Simulation summary

Interstitial O next to interstitial O in 4H-SiC [P63mc] (4H polytype, charge 0, Cs symmetry, atom: the defect's O with the longer distance to its nearest C, with 1 C and 2 Si as neighbours) was studied in r2SCAN, where its highest local vibrational mode (LVM) frequency with only this atom allowed to move equals 932 1/cm, its single-atom vibrational frequency along the axis of intermediate stiffness with all other atoms frozen equals 581 1/cm and its lowest vibrational wavenumber from the single-atom partial Hessian (all other atoms frozen) equals 294 1/cm.
A carbon–silicon defect pair (CO–SiHf) in monoclinic hafnium oxide (charge -2, at a 4-fold site of O, C1 symmetry, atom: the defect's Si, with 3 O and 1 C as neighbours) was studied in r2SCAN, where its highest local vibrational mode (LVM) frequency with only this atom allowed to move equals 578 1/cm, its single-atom vibrational frequency along the axis of intermediate stiffness with all other atoms frozen equals 541 1/cm and its lowest vibrational wavenumber from the single-atom partial Hessian (all other atoms frozen) equals 436 1/cm.
Within r2SCAN, a carbon–oxygen defect pair (C_N–Oᵢ) in beta-silicon nitride [P6₃/m, No. 176] (charge +2, C1 symmetry, atom: the defect's C, with 1 O, 1 N and 1 Si as neighbours) is found to have a highest local vibrational mode (LVM) frequency with only this atom allowed to move of 1049 1/cm, a single-atom vibrational frequency along the axis of intermediate stiffness with all other atoms frozen of 865 1/cm and a lowest vibrational wavenumber from the single-atom partial Hessian (all other atoms frozen) of 436 1/cm.
Within RPBE at r²SCAN's lattice, a substitutional magnesium dopant (MgSi) in diamond cubic silicon (charge 0, C3v but nearly Td symmetry, atom: the defect's Mg, with 4 Si as neighbours) is found to have a largest wavenumber from the one-atom partial Hessian (rest of the 64-site supercell frozen, one k-point) of 297 1/cm.
Within r2SCAN, a carbon–carbon defect pair (CO–CSi) in α-quartz silica (charge 0, C1 symmetry, atom: the defect's C nearest to C, with 1 C, 1 O and 1 Si as neighbours) is found to have a highest local vibrational mode (LVM) frequency with only this atom allowed to move of 1192 1/cm, a single-atom vibrational frequency along the axis of intermediate stiffness with all other atoms frozen of 966 1/cm and a lowest vibrational wavenumber from the single-atom partial Hessian (all other atoms frozen) of 452 1/cm.